DFT results

compound, space group, case, theory, result
CsRb3Cu2P2, Pm, "K substituting for Cs, 1 in 4", DD-RSH-CAM, calculated largest eigenvalue gap in the neighborhood of the Fermi level 2.320 eV; calculated gap between the highest occupied and lowest unoccupied levels 2.320 eV
BeAg₂SnS₄ (100), "I4̄2m, #121", d_slab = 7.9 Å, HISS, calculated minimum vertical band gap 1.942 eV
LaLuNb₂O₈, "P2, #3", "Cl replacing O (ClO) (site 1 of 4), 1 out of 16", r2SCAN+D3(BJ), total spin moment m_s of the cell 1 μB; largest single-site spin moment (m_max) 0.407 μB
V₅Pt₄Ni (101), "P4/mmm, #123", d_slab = 5.3 Å, DFT-PBEsol, DOS near E_F (about ±0.2 eV) 1.135 states/eV per atom